Crystal, Space group, Theory, Result
Ga₂AuMg₆, "Immm, orthorhombic", r²SCAN, unscreened Drude plasma frequency ħω_p 4.67 eV; smallest principal value of unscreened ħω_p 4.33 eV; lowest plasmon frequency 10.76 eV; plasmonic FOM (−Re ε/Im ε) at 633 nm 1.4; solar absorptance α_s (opaque) 29 %; T_vis of a 10 nm film 42 %
AuCuZr, "P6̄m2, hexagonal", r²SCAN, unscreened Drude plasma frequency ħω_p 4.93 eV; smallest principal value of unscreened ħω_p 4.55 eV; lowest plasmon frequency 12.24 eV; plasmonic FOM (−Re ε/Im ε) at 633 nm 0.30; solar absorptance α_s (opaque) 37 %; T_vis of a 10 nm film 23 %
AgAu4In, C2/m, r²SCAN, unscreened Drude plasma frequency ħω_p 8.03 eV; smallest principal value of unscreened ħω_p 7.66 eV; plasmonic FOM (−Re ε/Im ε) at 633 nm 1.8; solar absorptance α_s (opaque) 19 %; T_vis of a 10 nm film 38 %; hyperbolic window width 0.00 eV
Ag₂YCa, "P4/mmm, tetragonal", r²SCAN, unscreened Drude plasma frequency ħω_p 5.10 eV; smallest principal value of unscreened ħω_p 4.79 eV; lowest plasmon frequency 10.35 eV; plasmonic FOM (−Re ε/Im ε) at 633 nm 0.64; solar absorptance α_s (opaque) 35 %; T_vis of a 10 nm film 51 %
AlGaAg, "I4mm, tetragonal", r²SCAN, unscreened Drude plasma frequency ħω_p 9.47 eV; smallest principal value of unscreened ħω_p 8.47 eV; lowest plasmon frequency 13.69 eV; plasmonic FOM (−Re ε/Im ε) at 633 nm 1.4; solar absorptance α_s (opaque) 16 %; T_vis of a 10 nm film 14 %
Nb₃PSe₃, "P6₃/m, hexagonal", r²SCAN, unscreened Drude plasma frequency ħω_p 2.02 eV; smallest principal value of unscreened ħω_p 1.63 eV; lowest plasmon frequency 20.44 eV; solar absorptance α_s (opaque) 54 %; T_vis of a 10 nm film 37 %; hyperbolic window width 0.00 eV
ZnRh₁₂V₆, "R3̄, rhombohedral", r²SCAN, unscreened Drude plasma frequency ħω_p 2.16 eV; smallest principal value of unscreened ħω_p 2.06 eV; lowest plasmon frequency 11.26 eV; plasmonic FOM (−Re ε/Im ε) at 633 nm 0.18; solar absorptance α_s (opaque) 29 %; T_vis of a 10 nm film 8 %
SnAgCu, "Immm, orthorhombic", r²SCAN, unscreened Drude plasma frequency ħω_p 7.07 eV; smallest principal value of unscreened ħω_p 6.69 eV; lowest plasmon frequency 11.19 eV; plasmonic FOM (−Re ε/Im ε) at 633 nm 2.1; solar absorptance α_s (opaque) 21 %; T_vis of a 10 nm film 34 %
Al₂ZnAg₄La, "R3̄m, rhombohedral", r²SCAN, unscreened Drude plasma frequency ħω_p 5.12 eV; smallest principal value of unscreened ħω_p 3.55 eV; lowest plasmon frequency 11.54 eV; plasmonic FOM (−Re ε/Im ε) at 633 nm 0.50; solar absorptance α_s (opaque) 32 %; T_vis of a 10 nm film 30 %
Ca6Au5Sn, Immm, r²SCAN, unscreened Drude plasma frequency ħω_p 4.63 eV; smallest principal value of unscreened ħω_p 4.37 eV; lowest plasmon frequency 10.79 eV; plasmonic FOM (−Re ε/Im ε) at 633 nm 1.8; solar absorptance α_s (opaque) 32 %; T_vis of a 10 nm film 60 %
Ga₆PtRh₅, "Immm, orthorhombic", r²SCAN, unscreened Drude plasma frequency ħω_p 5.87 eV; smallest principal value of unscreened ħω_p 4.74 eV; lowest plasmon frequency 18.64 eV; solar absorptance α_s (opaque) 43 %; T_vis of a 10 nm film 32 %; hyperbolic window width 0.00 eV
CaPt2In7, I4/mmm, r²SCAN, unscreened Drude plasma frequency ħω_p 5.52 eV; smallest principal value of unscreened ħω_p 4.87 eV; lowest plasmon frequency 12.08 eV; plasmonic FOM (−Re ε/Im ε) at 633 nm 0.65; solar absorptance α_s (opaque) 30 %; T_vis of a 10 nm film 22 %
Sc₂CuSe₄, "Fd3̄m, cubic", r²SCAN, unscreened Drude plasma frequency ħω_p 2.65 eV; lowest plasmon frequency 1.35 eV; transparency bandwidth above the plasmon resonance 0.25 eV; solar absorptance α_s (opaque) 65 %; T_vis of a 10 nm film 69 %; average imaginary part of the interband relative permittivity (800–2500 nm) 8.7
In₄PdBa, "Pmma, orthorhombic", r²SCAN, unscreened Drude plasma frequency ħω_p 4.09 eV; smallest principal value of unscreened ħω_p 3.66 eV; lowest plasmon frequency 10.89 eV; plasmonic FOM (−Re ε/Im ε) at 633 nm 0.32; solar absorptance α_s (opaque) 35 %; T_vis of a 10 nm film 18 %
AlGa₂CuY, "I4̄m2, tetragonal", r²SCAN, unscreened Drude plasma frequency ħω_p 4.34 eV; smallest principal value of unscreened ħω_p 3.24 eV; lowest plasmon frequency 14.67 eV; plasmonic FOM (−Re ε/Im ε) at 633 nm 0.06; solar absorptance α_s (opaque) 43 %; T_vis of a 10 nm film 22 %
Ga₅MgSc₄, "P4/mmm, tetragonal", r²SCAN, unscreened Drude plasma frequency ħω_p 3.98 eV; smallest principal value of unscreened ħω_p 3.09 eV; lowest plasmon frequency 14.19 eV; plasmonic FOM (−Re ε/Im ε) at 633 nm 0.15; solar absorptance α_s (opaque) 38 %; T_vis of a 10 nm film 19 %
La₆Sb₂TeS₃, "C2/m, monoclinic", r2SCAN+rVV10, unscreened Drude plasma frequency ħω_p 2.77 eV; smallest principal value of unscreened ħω_p 2.67 eV; lowest plasmon frequency 11.12 eV; solar absorptance α_s (opaque) 60 %; T_vis of a 10 nm film 58 %; hyperbolic window width 0.00 eV
Al₃AgZr₂, "R3̄m, rhombohedral", r²SCAN, unscreened Drude plasma frequency ħω_p 3.66 eV; smallest principal value of unscreened ħω_p 3.57 eV; lowest plasmon frequency 16.25 eV; solar absorptance α_s (opaque) 45 %; T_vis of a 10 nm film 25 %; hyperbolic window width 0.00 eV
Ga₃NiZr₄, "Pmm2, orthorhombic", r²SCAN, unscreened Drude plasma frequency ħω_p 2.92 eV; smallest principal value of unscreened ħω_p 2.05 eV; lowest plasmon frequency 15.80 eV; solar absorptance α_s (opaque) 45 %; T_vis of a 10 nm film 33 %; hyperbolic window width 0.00 eV
Cu₄Ni₃Ge₂, "P6̄2m, hexagonal", r²SCAN, unscreened Drude plasma frequency ħω_p 4.10 eV; smallest principal value of unscreened ħω_p 3.98 eV; lowest plasmon frequency 15.69 eV; plasmonic FOM (−Re ε/Im ε) at 633 nm 0.41; solar absorptance α_s (opaque) 38 %; T_vis of a 10 nm film 30 %
Au₅AgBa₆, "Immm, orthorhombic", r²SCAN, unscreened Drude plasma frequency ħω_p 4.83 eV; smallest principal value of unscreened ħω_p 4.77 eV; lowest plasmon frequency 2.97 eV; transparency bandwidth above the plasmon resonance 0.00 eV; plasmonic FOM (−Re ε/Im ε) at 633 nm 0.13; solar absorptance α_s (opaque) 47 %
ScZr3, Pmmn, r²SCAN, unscreened Drude plasma frequency ħω_p 3.14 eV; smallest principal value of unscreened ħω_p 2.95 eV; lowest plasmon frequency 7.19 eV; plasmonic FOM (−Re ε/Im ε) at 633 nm 0.04; solar absorptance α_s (opaque) 39 %; T_vis of a 10 nm film 17 %
FeSr₂GeO₆, "Fm3̄m, cubic", r2SCAN+U, unscreened Drude plasma frequency ħω_p 1.96 eV; solar absorptance α_s (opaque) 72 %; T_vis of a 10 nm film 81 %; average imaginary part of the interband relative permittivity (800–2500 nm) 9.7
Zn₂Rh₄VHf, "P4/mmm, tetragonal", r²SCAN, unscreened Drude plasma frequency ħω_p 2.61 eV; smallest principal value of unscreened ħω_p 2.49 eV; lowest plasmon frequency 15.21 eV; solar absorptance α_s (opaque) 45 %; T_vis of a 10 nm film 21 %; hyperbolic window width 0.00 eV
In₂Ag₁₀Ba, "Fmmm, orthorhombic", r²SCAN, unscreened Drude plasma frequency ħω_p 4.77 eV; smallest principal value of unscreened ħω_p 4.15 eV; plasmonic FOM (−Re ε/Im ε) at 633 nm 1.7; solar absorptance α_s (opaque) 22 %; T_vis of a 10 nm film 35 %; hyperbolic window width 0.00 eV
Rh₂CoCr, "I4/mmm, tetragonal", r²SCAN, unscreened Drude plasma frequency ħω_p 6.16 eV; smallest principal value of unscreened ħω_p 6.07 eV; lowest plasmon frequency 10.00 eV; plasmonic FOM (−Re ε/Im ε) at 633 nm 0.39; solar absorptance α_s (opaque) 31 %; T_vis of a 10 nm film 14 %
W₃Te₄, "R3̄, rhombohedral", r2SCAN+rVV10, unscreened Drude plasma frequency ħω_p 1.08 eV; smallest principal value of unscreened ħω_p 0.81 eV; solar absorptance α_s (opaque) 61 %; T_vis of a 10 nm film 36 %; average imaginary part of the interband relative permittivity (800–2500 nm) 16
CaYIrAg, P4mm, r²SCAN, unscreened Drude plasma frequency ħω_p 5.03 eV; smallest principal value of unscreened ħω_p 4.76 eV; lowest plasmon frequency 11.31 eV; plasmonic FOM (−Re ε/Im ε) at 633 nm 0.66; solar absorptance α_s (opaque) 37 %; T_vis of a 10 nm film 42 %
CuIn4, P4/mmm, r²SCAN, unscreened Drude plasma frequency ħω_p 7.81 eV; smallest principal value of unscreened ħω_p 7.74 eV; lowest plasmon frequency 11.49 eV; plasmonic FOM (−Re ε/Im ε) at 633 nm 1.4; solar absorptance α_s (opaque) 17 %; T_vis of a 10 nm film 16 %
Fe₃PaB, "Pm3̄m, cubic", r²SCAN, unscreened Drude plasma frequency ħω_p 3.55 eV; lowest plasmon frequency 15.45 eV; solar absorptance α_s (opaque) 47 %; T_vis of a 10 nm film 17 %; average imaginary part of the interband relative permittivity (800–2500 nm) 21
YZrPd6, P4/mmm, r²SCAN, unscreened Drude plasma frequency ħω_p 4.01 eV; smallest principal value of unscreened ħω_p 3.89 eV; lowest plasmon frequency 0.78 eV; transparency bandwidth above the plasmon resonance 0.00 eV; solar absorptance α_s (opaque) 48 %; T_vis of a 10 nm film 9 %
antiperovskite InEr₃N, -, r²SCAN, unscreened Drude plasma frequency ħω_p 3.33 eV; lowest plasmon frequency 0.76 eV; threshold photon energy ħω_ib for interband absorption 1.16 eV; transparency bandwidth above the plasmon resonance 0.40 eV; solar absorptance α_s (opaque) 52 %; T_vis of a 10 nm film 20 %